Simulation summary

transition state of the gas-phase ligand exchange Rh(C2H4)2(acac) + GeH4 → RhH(C2H4)2 + GeH3OC(CH3)(CHC(CH3)(O)), singlet path, step 2 of 2; acac: acetylacetonate | ωB97X-D3(BJ) | r_Rh–O (bond cleaved in the reaction): 2.21 Å | Mayer bond order of the Rh–O bond broken in the reaction: 0.38 | r_Ge–H (bond cleaved in the reaction): 2.80 Å | Mayer bond order of the Ge–H bond broken in the reaction: 0.04 | d(Rh–H) for the bond formed by the reaction: 1.56 Å | Mayer bond order (MBO) of the Rh–H bond created during the reaction: 0.87
reactant complex of the gas-phase protolysis Rh(acac)(cod) + H2O2 → Rh(OOH)(cod) + Hacac, singlet; Hacac: acetylacetone (enol), acac: acetylacetonate, cod: 1,5-cyclooctadiene | ωB97X-D3(BJ) | r_Rh–O (bond cleaved in the reaction): 2.05 Å | Mayer bond order of the Rh–O bond broken in the reaction: 0.61 | r_H–O (bond cleaved in the reaction): 0.99 Å | Mayer bond order of the H–O bond broken in the reaction: 0.93 | d(Rh–O) for the bond formed by the reaction: 4.16 Å | Mayer bond order (MBO) of the Rh–O bond created during the reaction: 0.00